Computed values

Q: What does DFT-PBEsol give for Na on the Cd site (NaCd) in AgCdInSe3 in Cm (1 in 6)?
A: The energy of substitution is -0.09 eV.

Q: What does r2SCAN+SOC give for Ti on the Nb site (TiNb) in HfNb2Mo3 in P4/mmm (1 in 8) (remark: doubtful: it includes the strain energy of another functional's geometry)?
A: The energy of substitution is 0.25 eV.

Q: What does r2SCAN+SOC give for Ti substituting for Hf in HfSb2 in I4/mcm (1 in 8) (remark: doubtful: it includes the strain energy of another functional's geometry)?
A: The energy of substitution is 0.19 eV.

Q: What does DFT-r2SCAN give for Mn on the Sc site (MnSc) in Sc2IrNi3 in R-3m (1 in 8) (remark: doubtful: it includes the strain energy of another functional's geometry)?
A: The energy of substitution is 1.04 eV.

Q: What does PET-OMAD-S (machine-learned potential) give for Zn substituting for Ag (site 3 of 3) in Ba6Ag5Ga in C2/m (1 in 10)?
A: The energy of substitution is 0.10 eV.

Task: estimate the DFT-PBEsol result for N on the C site (NC) (site 5 of 5) in silicon carbide in P3m1 (1 in 20).
Answer: energy of substitution -0.34 eV

Task: estimate the r2SCAN+D3(BJ) result for Sb substituting for Nb in NbTe5 in Cmcm (1 in 6).
Answer: energy of substitution 2.17 eV

Q: What does r2SCAN+rVV10 give for In on the Ir site (InIr) in Mn2IrRhCo2Al2 in P-4m2 (1 in 4)?
A: The energy of substitution is 1.71 eV.

Q: What does DFT-r2SCAN give for B on the Ge site (BGe) (site 2 of 3) in SnGe3Te4 in Pm (1 in 12) (remark: doubtful: it includes the strain energy of another functional's geometry)?
A: The energy of substitution is 2.37 eV.

Task: estimate the DFT-HSE06 result for Ga on the In site (GaIn) in a sheet of indium monosulfide (1 in 18) (remark: doubtful: it includes the strain energy of another functional's geometry).
Answer: energy of substitution -0.13 eV

Q: What does DFT-PBEsol give for As on the Te site (AsTe) in Li2PdTeO6 in R3 (1 in 4)?
A: The energy of substitution is 0.43 eV.

Q: What does DFT-r2SCAN give for Ag substituting for Zn in MgCd2ZnTe4 in Pm (1 in 4)?
A: The energy of substitution is 1.42 eV.

Task: estimate the DFT-PBEsol result for Ba on the La site (BaLa) in LaRuPdSi2 in I-4m2 (1 in 9).
Answer: energy of substitution 1.61 eV

Q: What does DFT-r2SCAN give for Cd substituting for In in LaNiIn in P31m (1 in 9)?
A: The energy of substitution is 0.54 eV.

Q: What does DFT-HSE06 give for Ga substituting for Zn in Ti3WZn2 in P4/mmm (1 in 8)?
A: The energy of substitution is -0.95 eV.

Task: estimate the DFT-r2SCAN result for Pb substituting for Sn (6-fold site) in AgIn3Sn2S8 in R3m (1 in 4).
Answer: energy of substitution -0.37 eV